Calculated properties

TaNb3BiAsP2 (Pmm2), 1 + 1 superlattice; PET-OMAD-S (machine-learned potential); bulk modulus B$_{0}$: 159 GPa
CsGeI2Br (Pmmm); DFT-PBE (remark: doubtful: it includes the strain energy of another functional's geometry); heat of formation: -0.98 eV/atom
Nb$_{2}$S$_{2}$TeSe (R3m), 1:1 superlattice; rev-vdW-DF2; DOS near E$_{F}$ (about ±0.4 eV): 0.748 states/eV per atom
Pb$_{2}$Sn$_{2}$S$_{2}$TeSe (Pm), 3:3 superlattice; DFT-PBEsol; mean atomic volume: 27.1 Å³/atom
Na6ZnAl2 (C2/m); DFT-PBEsol (remark: doubtful: it includes the strain energy of another functional's geometry); heat of formation: 0.13 eV/atom
MgCl$_{2}$, 2D sheet; PBE+D3(BJ); heat of formation: -1.97 eV/atom
Mo4S4Se3Te (Pm); r²SCAN+D3(BJ); Mo–neighbour distance averaged over the 6 closest atoms: 2.489 angstrom
Cs$_{2}$SnCdI$_{6}$ (P4/m); PET-OMat-S (machine-learned potential); mean atomic volume: 46.2 Å³/atom
Ga$_{3}$AlAs$_{4}$ (Amm2); PET-MAD-S 1.6 (machine-learned potential); heat of formation: -0.49 eV/atom
PdGe (P6$_{3}$/mmc); WC (remark: doubtful: it includes the strain energy of another functional's geometry); heat of formation: -0.39 eV/atom
WMoSe$_{2}$S$_{2}$ (P$\bar{6}$m2), 4:4 superlattice; PBE+D3(BJ); heat of formation: -0.79 eV/atom
InGaN$_{2}$ (Pmc2$_{1}$); DFT-PBEsol; unit cell dimension a: 3.339 angstrom; b-axis length: 5.844 angstrom; lattice parameter c: 5.451 angstrom; ρ: 6.637 g/cm³; average nearest-neighbor distance ⟨d$_{NN}$⟩: 1.998 angstrom; Ga–neighbour distance averaged over the 4 closest atoms: 1.962 angstrom
SrLaPd$_{4}$Ge$_{4}$ (P4/mmm), 1:1 superlattice; DFT (r2SCAN); DOS near E$_{F}$ (about ±0.4 eV): 0.552 states/eV per atom
Hf$_{2}$S$_{2}$SeTe (Cm); r²SCAN+D3(BJ); Hf–neighbour distance averaged over the 6 closest atoms: 2.653 angstrom
InGaS$_{2}$, 2D sheet; PBE+D3; computed band gap: 1.99 eV
CoIrNi$_{2}$Cu$_{4}$ (Pm), 1:1 superlattice; DFT-PBE; DOS near E$_{F}$ (about ±0.4 eV): 0.966 states/eV per atom; spin polarisation near the Fermi level: -37.54 %; largest local magnetic moment (spin contribution): 1.483 Bohr magnetons
Mn$_{6}$ZnHgCN (P4mm), 1:1 superlattice; DFT (LDA); magnetic moment: 1.31 μB per atom
SnTe$_{2}$, 2D sheet, bilayer, 0° twist, Te atop Te; RPBE+D3 (remark: doubtful); DOS near E$_{F}$ (about ±0.2 eV): 0.463 states/eV per atom
Mg3As2 (Pn-3m); PBE+D3(BJ) (remark: doubtful: it includes the strain energy of another functional's geometry); heat of formation: -0.43 eV/atom [experiment: Mg3As2 (phase not stated): formation enthalpy -371.5 kJ/mol (298 K)]
GeSb2Te4, sheet, two layers, turned 180°, Te over a deeper Te; DFT (r2SCAN) (remark: doubtful); ionisation energy: 4.16 eV
AgIn (C2/m); DFT (r2SCAN); computed band gap: 0.00 eV
PtSSe, sheet, two layers, turned 180°, Se over Se; DFT (LDA) (remark: doubtful); conduction band minimum below the vacuum level: 5.43 eV
CuCoNiGe2 (Pm), 4 + 4 superlattice; SevenNet-l3i5 (machine-learned potential); heat of formation: -0.24 eV/atom
CuRh (R$\bar{3}$m), 1:1 superlattice; MACE-MPA-0 (machine-learned potential); mean atomic volume: 13.3 Å³/atom